formula & space group & system & theory & remark & surface energy [J/m²] & measured \\
\hline
Al$_2$As$_2$GaP(001) slab & No. 71 & thickness t = 11.3 Å & HSE06 hybrid DFT & doubtful: it includes the strain energy of another functional's geometry & 0.61 & - \\
AuCu$_4$(110) slab & No. 139 & thickness t = 7.7 Å & PET-MAD-S 1.6 (machine-learned potential) & - & 1.51 & Cu0.8Au0.2 (alloy): mean surface energy = 1.16 J/m² (1123 K) \\
Rh5NiIn6 & P2/m & (001) surface, 13.7 Å film & optB88-vdW & doubtful: it includes the strain energy of another functional's geometry & 1.11 & - \\
ordered ScAs$_{0.5}$Sb$_{0.5}$(11$\bar{2}$0) slab & No. 166 & thickness t = 7.9 Å & r2SCAN meta-GGA & - & 1.21 & - \\
CaMg5La2 & I4/mmm & (100) surface, 12.4 Å film & r²SCAN+SOC & doubtful: it includes the strain energy of another functional's geometry & 0.74 & - \\
AsO$_6$PbV(11$\bar{2}$0) slab & No. 149 & thickness t = 10.0 Å & DFT (PBEsol) & - & 0.42 & - \\
fcc Co(110) slab & - & thickness t = 6.1 Å & DFT (PBEsol) & - & 2.89 & Co (Fm-3m): mean surface energy = 2.282 J/m² (high temperature, near melting point) \\
La$_2$PdRu(110) slab & No. 225 & thickness t = 7.5 Å & HSE06 hybrid DFT & doubtful: it includes the strain energy of another functional's geometry & 0.98 & - \\